First-principles data

Within r2SCAN meta-GGA, cubic Zr₂CN (space group Fd3̄m) is found to have a redness a* less yellowness b* of 28.

tetragonal Ti₃MgN₄ (space group I4/mmm) was studied in r2SCAN meta-GGA, where its redness a* less yellowness b* equals 10.

rhombohedral Sc₄Tb₃CaTe₈ (space group R3̄m) was studied in r2SCAN meta-GGA, where its redness a* less yellowness b* equals 44.

cubic Ga₃Rh₃Ge₄ (space group Im3̄m) was studied in r2SCAN meta-GGA, where its redness a* less yellowness b* equals 7.0.

Within r2SCAN meta-GGA, cubic In₈PbO₈ (space group Fm3̄m) is found to have a redness a* less yellowness b* of 44.

Within r2SCAN meta-GGA, orthorhombic Ni₁₂PrB₆ (space group Cmc2₁) is found to have a redness a* less yellowness b* of -7.0.

Within r2SCAN+rVV10, trigonal Ho₃AsSeS (space group P3m1) is found to have a redness a* less yellowness b* of 34.

Within r2SCAN meta-GGA, tetragonal Cu₃NiLa₂Si₄ (space group P4̄m2) is found to have a redness a* less yellowness b* of 2.0.

Within r2SCAN meta-GGA, cubic Co₃FeSi₈ (space group Pm3̄m) is found to have a redness a* less yellowness b* of 17.

Within r2SCAN meta-GGA, cubic Al₄Ga₄Cu₃Pt (space group P4̄3m) is found to have a redness a* less yellowness b* of 23.

Within r2SCAN meta-GGA, cubic Ga₃Ir₃Ge₄ (space group Im3̄m) is found to have a redness a* less yellowness b* of 11.

orthorhombic AuPtMgLiSb₂ (space group Pmm2) was studied in r2SCAN+rVV10, where its redness a* less yellowness b* equals 2.0.

cubic SnAlPt (space group F4̄3m) was studied in r2SCAN meta-GGA, where its redness a* less yellowness b* equals 31.

trigonal Bi₃Ho₈O₈Te (space group P3̄m1) was studied in r2SCAN meta-GGA, where its redness a* less yellowness b* equals 1.0.

Within r2SCAN+rVV10, trigonal PtLiTe₂ (space group P3̄m1) is found to have a redness a* less yellowness b* of -6.0.

Be12SiB6 (space group Pmm2) was studied in r2SCAN meta-GGA, where its redness a* less yellowness b* equals 14.

Within r2SCAN meta-GGA, Li2BaY4Te6 (space group R3m) is found to have a redness a* less yellowness b* of 29.

Within r2SCAN meta-GGA, NaCl-type lanthanum monotelluride is found to have a redness a* less yellowness b* of -9.0.